We ran r2SCAN+rVV10 on Pb incorporated on the Cd sublattice in zinc-blende cadmium telluride and found that its Bader charge on Pb for defect charge state q = +2 is 0.69 e, its Bader charge on Pb for defect charge state q = +1 is 0.70 e and its Bader charge on Pb for defect charge state q = 0 is 0.71 e.